Computed values

r2SCAN meta-GGA run on N on O's site in amorphous In-Ga-Zn oxide (In:Ga:Zn = 1:2:1), charge +1, as N bonded to an O, with O bonded to Ga at 1.94 Å, Zn at 2.16 Å, and N bonded to Ga at 1.96 Å, Ga at 2.04 Å, Ga at 2.06 Å (remark: a learned potential made the glass) finished: O–N bond length = 1.521 Å, ω_max of the defect (harmonic, host fixed) = 767 cm⁻¹, net charge on that O (Bader partitioning) = -0.89 e, net charge on that N (Bader partitioning) = -0.92 e
r2SCAN meta-GGA run on N on O's site in amorphous In-Ga-Zn oxide (In:Ga:Zn = 2:3:1), charge +1, as N bonded to an O, with O bonded to Ga at 1.84 Å, Ga at 2.01 Å, and N bonded to Ga at 1.87 Å, In at 2.10 Å (remark: a learned potential made the glass) finished: O–N bond length = 1.518 Å, ω_max of the defect (harmonic, host fixed) = 816 cm⁻¹, net charge on that O (Bader partitioning) = -0.95 e, net charge on that N (Bader partitioning) = -0.87 e
r2SCAN meta-GGA run on N_O in a-In2O3, charge +1, as N bonded to an O, with O bonded to In at 2.15 Å, In at 2.36 Å, In at 2.59 Å, and N bonded to In at 2.12 Å, In at 2.25 Å, In at 2.25 Å (remark: a learned potential made the glass) finished: O–N bond length = 1.530 Å, ω_max of the defect (harmonic, host fixed) = 746 cm⁻¹, net charge on that O (Bader partitioning) = -0.87 e, net charge on that N (Bader partitioning) = -0.88 e
r2SCAN meta-GGA run on amorphous indium zinc oxide (1:5 In:Zn) with one O replaced by N, charge +1, as N bonded to an O, with O bonded to Zn at 2.06 Å, Zn at 2.08 Å, In at 2.45 Å, and N bonded to Zn at 1.97 Å, Zn at 1.98 Å, Zn at 2.06 Å, In at 2.27 Å (remark: a learned potential made the glass; the holes would rather be in the valence band) finished: O–N bond length = 1.561 Å, ω_max of the defect (harmonic, host fixed) = 716 cm⁻¹, net charge on that O (Bader partitioning) = -0.87 e, net charge on that N (Bader partitioning) = -0.94 e